Within r²SCAN, BiNbTa₂ in P4/nmm is found to have a formation energy of -0.01 eV/atom.
Within r²SCAN, CaThGe3O9 in R-3 is found to have a formation energy of -2.54 eV/atom.
Within optB86b-vdW, ordered Sn₀.₅Ge₀.₅Se in R3m is found to have a formation energy of -0.34 eV/atom.
Within r2SCANh, GaIn₂FeO₆ in R3 is found to have a formation energy of -1.86 eV/atom.
Within r²SCAN, K3IrO5 in Immm is found to have a formation energy of -1.27 eV/atom.
HfBaSe₃ in Pnma was studied in r²SCAN, where its formation energy equals -1.90 eV/atom.
Within r²SCAN, SnO2 in Pnma is found to have a formation energy of -1.77 eV/atom. Experimentally, SnO2 (rutile, P42/mnm) has a formation enthalpy of -138.8 kcal/mol.
Within r2SCAN+rVV10, W₂MgO₆ in P4₂/mnm is found to have a formation energy of -2.46 eV/atom.
Within HSE06+D3, CaCdInOHS₃ in P3m1 is found to have a formation energy of -1.31 eV/atom.
Within r2SCAN+rVV10, BaAgScTe3 in Cmcm is found to have a formation energy of -1.35 eV/atom.
Sr13YCu27PdO28 in P1 was studied in B3LYP, where its formation energy equals -1.64 eV/atom.
Within r²SCAN, Ti₄La₂BaNa₂O₁₃ in I4/mmm is found to have a formation energy of -3.32 eV/atom.